Calculated properties

| Crystal | Space group | System | Method | Remark | Result | experiment |
|---|---|---|---|---|---|---|
| MoPd₂ | P6₃/mmc | - | DFT (r2SCAN) | - | ΔEf 0.0 eV/atom | - |
| Na₂Pb₂TeSe₂ | R3̄m | - | HSE06 with spin-orbit coupling | - | calculated band gap 1.1 eV | - |
| CuZnAl | F-43m | (100) surface | DFT (r2SCAN) | - | specific surface energy 0.8 J m⁻² | - |
| MgGa₂GeO₆ | R3 | - | PBE0 | - | ΔEf -2.1 eV/atom | - |
| Y₅TaN₆ | P6₃/mmc | - | DFT (r2SCAN) | - | V/N 14 Å³/atom | - |
| LiBTeO₅ | P1̄ | - | DFT (r2SCAN) | - | ΔEf -1.8 eV/atom | - |
| Ga₂Ge₂O₇ | P2₁/c | - | a search for surface states (r2SCAN) | - | calculated energy range of the band gap covered by surface states 0.13 eV; calculated extent of occupied surface states into the band gap 0.13 eV; calculated in-gap extent of unoccupied surface states below the bulk CBM 0.00 eV | - |
| Li₇BiS₂ (100) | P4₁2₁2 | different surface termination | r2SCAN+rVV10 | - | specific surface energy 0.6 J m⁻² | - |
| Y₃O₄ | Cmcm | - | DFT (r2SCAN) | - | V/N 14 Å³/atom | - |
| Fe₂₂GaB₆ | Fm3̄m | - | DFT (r2SCAN) | - | V/N 11 Å³/atom | - |
| KNaBa₃Al₆O₁₂ | R3̄m | - | DFT (r2SCAN) | - | density ρ 3.03 g/cc; E_coh 5.77 eV/atom | - |
| Sn₂GeO₆ | P321 | - | hybrid DFT (HSE06) | - | ΔEf -1.7 eV/atom | - |
| Cu3Al2Te5 | Cmc21 | - | DFT (r2SCAN) | - | density ρ 5.45 g/cc; E_hull (compound itself excluded from the hull) 12 meV/atom; E_coh 3.37 eV/atom; density of states at the Fermi energy 0.29 per eV per atom | - |
| Hf3Zr9O23 | P1 | - | DFT (r2SCAN) | - | density ρ 6.80 g/cc; E_hull (compound itself excluded from the hull) 36 meV/atom; E_coh 7.55 eV/atom | - |
| SrCa₂GeS₄ | P2₁/c | - | DFT (r2SCAN) | - | ΔEf -1.9 eV/atom | - |
| GaGe₂Bi | I4̄2d | - | r2SCAN+rVV10 | - | ΔEf 0.1 eV/atom | - |
| Hf₂In | P6₃/mmc | oxygen in an interstitial position (Oᵢ) | DFT (r2SCAN) | - | binding energy for single-O insertion 4.13 eV; volume change on inserting one O atom 9.5 Å3; net cell magnetic moment change ΔM for one added O atom 0.00 Bohr magnetons | - |
| Na₂CuZnAl₃Si₂ | Imm2 | - | DFT (r2SCAN) | - | K0 53 GPa | - |
| TlSrPb₂SnV₃O₁₂ | P1̄ | - | DFT (r2SCAN) | - | modulus of rigidity 18 GPa; elastic modulus (E) 44 GPa | - |
| K₂H(NH₂) | Pnna | - | hybrid DFT (HSE06) | - | calculated Eg^dir 3.94 eV; density ρ 1.55 g/cc; E_hull (compound itself excluded from the hull) 32 meV/atom | - |
| Hf2TiSn2C2 | R-3m | - | DFT (r2SCAN) | - | ΔEf -0.7 eV/atom | - |
| ScHf₆TaGe₁₆ | C2 | - | DFT (r2SCAN) | - | net magnetic moment μ 0.0 μB per atom | - |
| Ca₄Al₆S₁₃ | I4̄3m | - | DFT (r2SCAN) | - | K0 47 GPa | - |
| Sc₂ZrO | Cmmm | - | DFT (r2SCAN) | - | modulus of rigidity 59 GPa; elastic modulus (E) 149 GPa | - |
| TaGaSi | Fdd2 | - | DFT (r2SCAN) | - | K0 171 GPa | - |
| Sc₂V₃O₆ | C2/m | - | hybrid DFT (HSE06) | - | largest atom-resolved magnetic moment 2.11 Bohr magnetons; Js 0.00 T; energy gain of the FM state over the most stable alternative spin configuration -244 meV per magnetic atom | - |
| Ba₂NdN₂ | Immm | - | r2SCAN+rVV10 | 4f moments left out; the magnetic order is undecided | net magnetic moment μ 0.2 μB per atom | - |
| K6Na3Al3H4F14 | Immm | - | DFT (r2SCAN) | - | density ρ 2.75 g/cc; E_hull (compound itself excluded from the hull) 8 meV/atom; E_coh 4.13 eV/atom | - |
| tsumoite (BiTe) | - | - | r2SCAN+rVV10 | - | density ρ 8.00 g/cc; E_hull (compound itself excluded from the hull) 4 meV/atom; E_coh 2.75 eV/atom; density of states at the Fermi energy 0.02 per eV per atom | density 8.16 g/cm³ (tsumoite, hexagonal) |
| Ra2ZnTeO6 | P-3m1 | - | DFT (r2SCAN) | - | net magnetic moment μ 0.0 μB per atom | - |
| Cd₁₅Ga₁₆SnO₁₆N₁₆ | P1 | - | hybrid DFT (HSE06) | - | V/N 14 Å³/atom | - |
| Mg₄PoSe₃ | R3m | - | hybrid DFT (HSE06) | - | calculated band gap 1.6 eV | - |